We ran PBE0-D3(BJ)//ωB97X-D3(BJ) on gaseous InMe2(CH2Ph) (name: (benzyl)dimethylindium) (remark: not checked against measurements) and found that its vertical ionization energy is 7.54 eV, its ionization energy (adiabatic) is 6.87 eV, its adiabatic electron affinity is 0.61 eV and its vertical detachment energy (VDE) of the anion is 1.25 eV.
We ran PBE0-D3(BJ)//ωB97X-D3(BJ) on gaseous ZrF4(NH3) (name: amminetetrafluorozirconium) (remark: not checked against measurements) and found that its vertical ionization energy is 12.52 eV and its AIE (cation is a loosely bound fragment complex) is 10.25 eV.